DFT results

S2ScTl (0001) (P6_3/mmc) was studied in r2SCAN (remark: may be polar), where its surface formation energy equals 0.80 J m-2.

FeB-type thorium monosilicide (211) was studied in r2SCAN, where its surface formation energy equals 1.26 J m-2.

The (20-21) surface of CaZn2N2 (P-3m1) was studied in r2SCAN, where its surface formation energy equals 1.10 J m-2.

CuPt-type AgPd (0001) was studied in r2SCAN, where its surface formation energy equals 1.28 J m-2.

The (001) surface of Ruddlesden–Popper Sr3Ti2O7 (I4/mmm) was studied in r2SCAN+U+rVV10, where its surface formation energy equals 0.90 J m-2.

Within r2SCAN, the (101) surface of NaCuSe2 (Pnnm) (remark: may be polar) is found to have a surface formation energy of 0.33 J m-2.

HfRh3Zr2 (10-10) (P-3m1) was studied in r2SCAN, where its surface formation energy equals 1.68 J m-2.

Within r2SCAN, BCo3GeY (10-12) (P6/mmm) is found to have a surface formation energy of 2.08 J m-2.

The (110) surface of ZnAl2Se2S2 (C2) was studied in r2SCAN (remark: may be polar), where its surface formation energy equals 0.56 J m-2.

Within r2SCAN, the (10-1) surface of Li3BP2O8 (P-1) is found to have a surface formation energy of 0.41 J m-2.

Within r2SCAN, As3Be2PSi2 (001) (C2) is found to have a surface formation energy of 1.09 J m-2.

Within r2SCAN, Ag4O4STe (210) (P2_13) is found to have a surface formation energy of 0.42 J m-2.

Lu6Ni2Sn (100) (Immm) (no spin) was studied in PBEsol, where its surface formation energy equals 1.29 J m-2.

Within r2SCAN, As2Pd2Sr (104) (I4/mmm) is found to have a surface formation energy of 0.70 J m-2.

SbSc6Se4 (001) (Cmcm) was studied in r2SCAN, where its surface formation energy equals 0.80 J m-2.

Within r2SCAN+rVV10, the (40-1) surface of As2TeSe2 (C2/m) is found to have a surface formation energy of 0.28 J m-2.

AsMgPSi (013) (I2_12_12_1) was studied in r2SCAN, where its surface formation energy equals 0.86 J m-2.

calcium aluminum silicon nitride (11-1) (Cc) was studied in r2SCAN (remark: may be polar), where its surface formation energy equals 2.21 J m-2.

tetragonal dimagnesium cobalt pentahydride (201) (no spin) was studied in r2SCAN, where its surface formation energy equals 0.77 J m-2.

HfO4V (40-1) (C2/m) was studied in r2SCAN, where its surface formation energy equals 1.01 J m-2.

LaNi4Si (131) (Cmmm) (no spin) was studied in r2SCAN, where its surface formation energy equals 1.63 J m-2.

MgNY3 (110) (Imma) was studied in r2SCAN, where its surface formation energy equals 1.40 J m-2.

Al2CTe (103) (I-42d) was studied in r2SCAN+rVV10, where its surface formation energy equals 1.29 J m-2.

FeMn6N2Zn (001) (P4/mmm) was studied in r2SCAN, where its surface formation energy equals 1.30 J m-2.

The (3-2-11) surface of Ca2Pt12Si7 (P-3) was studied in r2SCAN, where its surface formation energy equals 1.18 J m-2.

C3Cr2V2 (001) (Cmcm) was studied in r2SCAN, where its surface formation energy equals 2.17 J m-2.

S5SnSr2 (041) (P2_12_12) was studied in r2SCAN, where its surface formation energy equals 0.44 J m-2.

Within r2SCAN, PtV5 (10-1) (C2/m) is found to have a surface formation energy of 2.95 J m-2.

AlAsIn2S3 (20-1) (Cm) was studied in r2SCAN+rVV10 (remark: perhaps lowered by a distortion), where its surface formation energy equals 0.57 J m-2.

Bi2Ca3O (021) (Cmcm) was studied in r2SCAN+rVV10, where its surface formation energy equals 0.74 J m-2.

Within r2SCAN+rVV10, Br6Cs2RbY (331) (Fm-3m) (remark: perhaps lowered by a distortion) is found to have a surface formation energy of 0.22 J m-2.

Within r2SCAN+rVV10, the (100) surface of BeGeN2 (Pna21) is found to have a surface formation energy of 2.42 J m-2.